Task: estimate the r2SCAN+rVV10 result for the reaction C4H10O3P* → C4H10O2P* + O* at a full inhibitor layer of butylphosphonic acid (bound by BuPO3H2 → PC4H10O3* + ½ H2; 5.4 per nm²) on bare Cu(111) (1.48 nm² cell) (remark: other bonds change too).
Answer: atoms-in-molecules (AIM) charge of the reacting Cu atom at the transition state 0.19 e, atoms-in-molecules (AIM) charge of the reacting P atom at the transition state 2.66 e and atoms-in-molecules (AIM) charge of the reacting O atom at the transition state -0.99 e